[r2SCAN] Fe₅Rh₆Ge (P2/m): electrons per atom (filled shells, Fe 3d) = 6.4, band centre from the Fermi level (filled shells, Fe 3d) = -3.87 eV, electrons per atom (filled shells, Rh 4d) = 8.4, band centre from the Fermi level (filled shells, Rh 4d) = -3.15 eV, electrons per atom (filled shells, Ge 4s) = 1.4, band centre from the Fermi level (filled shells, Ge 4s) = -10.10 eV
[r2SCAN] La₆IrGa₂ (Amm2): electrons per atom (filled shells, Ga 4s) = 1.2, band centre from the Fermi level (filled shells, Ga 4s) = -5.68 eV, electrons per atom (filled shells, Ga 4p) = 2.2, band centre from the Fermi level (filled shells, Ga 4p) = -1.09 eV
[r2SCAN+rVV10] BaSrCuZn (R3m): electrons per atom (filled shells, Ba 5p) = 6.0, band centre from the Fermi level (filled shells, Ba 5p) = -14.29 eV, electrons per atom (filled shells, Cu 3d) = 9.9, band centre from the Fermi level (filled shells, Cu 3d) = -3.01 eV, electrons per atom (filled shells, Zn 3d) = 10, band centre from the Fermi level (filled shells, Zn 3d) = -7.40 eV
[r2SCAN] NiMnS₄ (Imma): electrons per atom (filled shells, Ni 3d) = 8.4, band centre from the Fermi level (filled shells, Ni 3d) = -3.19 eV, electrons per atom (filled shells, Mn 3d) = 5.2, band centre from the Fermi level (filled shells, Mn 3d) = -3.60 eV, electrons per atom (filled shells, S 3p) = 4.5, band centre from the Fermi level (filled shells, S 3p) = -3.42 eV
[r2SCAN+rVV10] C₂₂H₃₄MnN₆O₁₂ (P1̄): electrons per atom (filled shells, C 2p) = 2.5, band centre from the valence band top (filled shells, C 2p) = -6.82 eV, electrons per atom (filled shells, O 2p) = 4.9, band centre from the valence band top (filled shells, O 2p) = -5.53 eV
[r2SCAN+U+rVV10] KLiVCl₆ (C2): electrons per atom (filled shells, K 3p) = 6.0, band centre from the valence band top (filled shells, K 3p) = -11.67 eV, electrons per atom (filled shells, V 3d) = 3.3, band centre from the valence band top (filled shells, V 3d) = -2.70 eV, electrons per atom (filled shells, Cl 3p) = 5.5, band centre from the valence band top (filled shells, Cl 3p) = -1.93 eV
[r2SCAN+rVV10] Tl₂Sn₃Cl₈ (C2/m): electrons per atom (filled shells, Cl 3p) = 5.4, band centre from the valence band top (filled shells, Cl 3p) = -2.72 eV
[r2SCAN+rVV10] Ba₃AlBi₃ (Cmce): electrons per atom (filled shells, Ba 5p) = 6.0, band centre from the valence band top (filled shells, Ba 5p) = -13.73 eV, electrons per atom (filled shells, Al 3p) = 2.1, electrons per atom (filled shells, Bi 6s) = 1.7, band centre from the valence band top (filled shells, Bi 6s) = -10.08 eV, electrons per atom (filled shells, Bi 6p) = 4.5
[r2SCAN] Ba5SrIn4 (P4/mmm): electrons per atom (filled shells, Ba 5p) = 6.0, band centre from the Fermi level (filled shells, Ba 5p) = -14.19 eV, electrons per atom (filled shells, In 5s) = 1.7, band centre from the Fermi level (filled shells, In 5s) = -5.01 eV, electrons per atom (filled shells, In 5p) = 2.7, band centre from the Fermi level (filled shells, In 5p) = -0.98 eV
[r2SCAN] YSc₂RhIn₃Ge₂ (Amm2): electrons per atom (filled shells, In 5s) = 1.0, band centre from the Fermi level (filled shells, In 5s) = -6.75 eV, electrons per atom (filled shells, In 5p) = 2.2, band centre from the Fermi level (filled shells, In 5p) = -3.79 eV, electrons per atom (filled shells, Ge 4s) = 1.3, band centre from the Fermi level (filled shells, Ge 4s) = -9.28 eV
[r2SCAN] Rb₃Ba₂RhO₆ (C2/m): electrons per atom (filled shells, Rb 4p) = 5.9, band centre from the valence band top (filled shells, Rb 4p) = -11.46 eV, electrons per atom (filled shells, Ba 5p) = 5.8, band centre from the valence band top (filled shells, Ba 5p) = -11.75 eV, electrons per atom (filled shells, Rh 4d) = 6.8, band centre from the valence band top (filled shells, Rh 4d) = -3.96 eV
[r2SCAN] SrMgPt2Zn2 (P-3m1): electrons per atom (filled shells, Pt 5d) = 9.5, band centre from the Fermi level (filled shells, Pt 5d) = -3.03 eV, electrons per atom (filled shells, Zn 3d) = 10, band centre from the Fermi level (filled shells, Zn 3d) = -7.33 eV
[r2SCAN] Fe₃Rh₁₂Ga (P4/mmm): electrons per atom (filled shells, Fe 3d) = 6.4, band centre from the Fermi level (filled shells, Fe 3d) = -3.65 eV, electrons per atom (filled shells, Rh 4d) = 8.3, band centre from the Fermi level (filled shells, Rh 4d) = -2.82 eV, electrons per atom (filled shells, Ga 4s) = 1.1, band centre from the Fermi level (filled shells, Ga 4s) = -7.33 eV
[r2SCAN] LaCoGe (P4/nmm): electrons per atom (filled shells, La 5d) = 2.3, band centre from the Fermi level (filled shells, La 5d) = -2.07 eV, electrons per atom (filled shells, La 4f) = 0.2, band centre from the Fermi level (filled shells, La 4f) = -1.59 eV, electrons per atom (filled shells, Co 3d) = 7.8, band centre from the Fermi level (filled shells, Co 3d) = -2.03 eV
[r2SCAN] La₃Al₂Si₂ (Immm): electrons per atom (filled shells, Si 3p) = 3.0, band centre from the Fermi level (filled shells, Si 3p) = -2.25 eV
[r2SCAN+rVV10] SrBr2 (Pnma): electrons per atom (filled shells, Br 4p) = 5.8, band centre from the valence band top (filled shells, Br 4p) = -1.16 eV
[r2SCAN+U] MgV₄O₈ (Pm): electrons per atom (filled shells, V 3d) = 3.0, band centre from the valence band top (filled shells, V 3d) = -3.46 eV, electrons per atom (filled shells, O 2p) = 5.0, band centre from the valence band top (filled shells, O 2p) = -4.65 eV
[r2SCAN] Y₂Ni₃Al₉ (C2/c): electrons per atom (filled shells, Y 4d) = 2.6, band centre from the Fermi level (filled shells, Y 4d) = -2.93 eV, electrons per atom (filled shells, Ni 3d) = 8.9, band centre from the Fermi level (filled shells, Ni 3d) = -2.95 eV, electrons per atom (filled shells, Al 3p) = 2.2, band centre from the Fermi level (filled shells, Al 3p) = -4.20 eV
[r2SCAN] BaSr₂AlO₄F (I4/mcm): electrons per atom (filled shells, Ba 5p) = 5.9, band centre from the valence band top (filled shells, Ba 5p) = -10.86 eV, electrons per atom (filled shells, Al 3p) = 0.7, band centre from the valence band top (filled shells, Al 3p) = -2.52 eV, electrons per atom (filled shells, O 2p) = 5.3, band centre from the valence band top (filled shells, O 2p) = -1.55 eV
[r2SCAN] GdBi₂O₄At (P4/mmm): electrons per atom (filled shells, Bi 6p) = 1.5, band centre from the valence band top (filled shells, Bi 6p) = -4.25 eV, electrons per atom (filled shells, O 2p) = 5.0, band centre from the valence band top (filled shells, O 2p) = -3.27 eV, electrons per atom (filled shells, At 6p) = 5.4, band centre from the valence band top (filled shells, At 6p) = -1.78 eV
[r2SCAN] SmMg2Cu9 (P63/mmc): electrons per atom (filled shells, Sm 5d) = 2.6, band centre from the Fermi level (filled shells, Sm 5d) = -2.82 eV, electrons per atom (filled shells, Cu 3d) = 9.8, band centre from the Fermi level (filled shells, Cu 3d) = -3.19 eV
[r2SCAN+rVV10] C₂₂H₁₆Cd₃N₃₀S₆ (P1̄): electrons per atom (filled shells, Cd 4d) = 10, band centre from the valence band top (filled shells, Cd 4d) = -7.15 eV, electrons per atom (filled shells, C 2p) = 2.3, band centre from the valence band top (filled shells, C 2p) = -5.53 eV, electrons per atom (filled shells, N 2p) = 3.2, band centre from the valence band top (filled shells, N 2p) = -4.48 eV
[r2SCAN] LiPr₄Ge₄ (Pnma): electrons per atom (filled shells, Pr 5d) = 2.1, band centre from the Fermi level (filled shells, Pr 5d) = -2.02 eV, electrons per atom (filled shells, Ge 4s) = 1.4, band centre from the Fermi level (filled shells, Ge 4s) = -8.19 eV, electrons per atom (filled shells, Ge 4p) = 3.0, band centre from the Fermi level (filled shells, Ge 4p) = -2.04 eV
[r2SCAN+rVV10] C₃₂H₃₄N₄O₁₀ (P1̄): electrons per atom (filled shells, N 2p) = 3.0, band centre from the valence band top (filled shells, N 2p) = -5.26 eV
[r2SCAN] PdSbO₄ (Pnc2): electrons per atom (filled shells, O 2p) = 5.0, band centre from the Fermi level (filled shells, O 2p) = -4.37 eV
[r2SCAN] Ca2Ag3AlSn4 (P-4m2): electrons per atom (filled shells, Sn 5p) = 3.3, band centre from the Fermi level (filled shells, Sn 5p) = -2.93 eV
[r2SCAN+rVV10] C4H6Cl4Cu4N4 (P21/c): electrons per atom (filled shells, Cu 3d) = 9.7, band centre from the valence band top (filled shells, Cu 3d) = -1.23 eV, electrons per atom (filled shells, C 2p) = 2.6, band centre from the valence band top (filled shells, C 2p) = -6.39 eV, electrons per atom (filled shells, N 2p) = 3.2, band centre from the valence band top (filled shells, N 2p) = -6.20 eV
[r2SCAN+rVV10] Cs₂Ce₂HfSe₆ (C2/m): electrons per atom (filled shells, Cs 5p) = 6.0, band centre from the valence band top (filled shells, Cs 5p) = -9.47 eV, electrons per atom (filled shells, Ce 5d) = 1.7, electrons per atom (filled shells, Ce 4f) = 1.2, band centre from the valence band top (filled shells, Ce 4f) = -0.22 eV, electrons per atom (filled shells, Hf 5d) = 2.5
[r2SCAN] Nb₃Ru₄Ga (R3̄m): electrons per atom (filled shells, Nb 4d) = 4.0, band centre from the Fermi level (filled shells, Nb 4d) = -3.64 eV, electrons per atom (filled shells, Ru 4d) = 7.3, band centre from the Fermi level (filled shells, Ru 4d) = -3.46 eV, electrons per atom (filled shells, Ga 4s) = 1.1, band centre from the Fermi level (filled shells, Ga 4s) = -7.95 eV
[r2SCAN+rVV10] C17H8Br2O3 (C2/c): electrons per atom (filled shells, Br 4p) = 5.0, band centre from the valence band top (filled shells, Br 4p) = -2.32 eV
[r2SCAN+rVV10] BaAuSb (P63/mmc): electrons per atom (filled shells, Ba 5p) = 6.0, band centre from the Fermi level (filled shells, Ba 5p) = -14.11 eV, electrons per atom (filled shells, Au 5d) = 9.8, band centre from the Fermi level (filled shells, Au 5d) = -4.98 eV, electrons per atom (filled shells, Sb 5s) = 1.8, band centre from the Fermi level (filled shells, Sb 5s) = -9.68 eV
[r2SCAN+rVV10] MnCrTe₄ (P2/m): electrons per atom (filled shells, Mn 3d) = 5.5, band centre from the Fermi level (filled shells, Mn 3d) = -3.34 eV, electrons per atom (filled shells, Cr 3d) = 4.9, band centre from the Fermi level (filled shells, Cr 3d) = -2.01 eV, electrons per atom (filled shells, Te 5s) = 1.9, band centre from the Fermi level (filled shells, Te 5s) = -11.13 eV